DFT results

* HCOOH* → HCO* + OH* on PF$_3$-precovered Rh(111) (3.0 PF$_3$/nm²), 1.01 nm² cell: harmonic transition-state theory on r2SCAN+rVV10//rev-vdW-DF2 (remark: the same calculation in rev-vdW-DF2 missed its lab check on clean surfaces' barriers; the barrier may be too high, as the path starts above the reactants' lowest state; the slab's lower magnetic state isn't used) 200 °C forward rate constant, log10(k/s⁻¹) 7.1, 300 °C forward rate constant, log10(k/s⁻¹) 8.0, 400 °C forward rate constant, log10(k/s⁻¹) 8.6, log10(k$_{rev}$/s⁻¹) at 300 °C, per site at unit coverages 6.4
* the reaction IrCl(CO)3* → Ir(CO)3* + Cl* on Si-terminated IrSi(011) (axes b < a < c) precovered with 3.8 N(CH3)2 per nm², 1.57 nm² cell: harmonic transition-state theory on r2SCAN+rVV10//rev-vdW-DF2 (remark: the same calculation in rev-vdW-DF2 missed its lab check on clean surfaces' barriers; it may split as it lands; may be too fast, as any rise to the separated fragments isn't counted) 200 °C forward rate constant, log10(k/s⁻¹) 11.8, 300 °C forward rate constant, log10(k/s⁻¹) 11.9, 400 °C forward rate constant, log10(k/s⁻¹) 11.9
* elementary step CO$_2$* → CO* + O* on the Si-terminated ZrSi$_2$(021) surface, axes c < a < b: harmonic transition-state theory on rev-vdW-DF2 (remark: this method missed its lab check on barriers) 200 °C forward rate constant, log10(k/s⁻¹) 9.7, 300 °C forward rate constant, log10(k/s⁻¹) 10.3, 400 °C forward rate constant, log10(k/s⁻¹) 10.8, log10(k$_{rev}$/s⁻¹) at 300 °C, per site at unit coverages -0.6, log₁₀ of the surface reaction probability per collision from the gas phase at 300 °C -0.1
* surface reaction Hf(NH$_2$)F* + H* ⟶ Hf(NH$_2$)* + HF* on the Hf/N-terminated HfN(100) slab: harmonic transition-state theory on RPBE//rev-vdW-DF2 (remark: freeing the products takes more than this barrier; the path's real top is probably higher; only an estimate, as no saddle converged; a reactant or product has no intact minimum) log10 of the forward rate constant in s⁻¹ at 200 °C, per site at unit coverages -18.2, log10 of the forward rate constant in s⁻¹ at 300 °C, per site at unit coverages -12.5, log10 of the forward rate constant in s⁻¹ at 400 °C, per site at unit coverages -8.5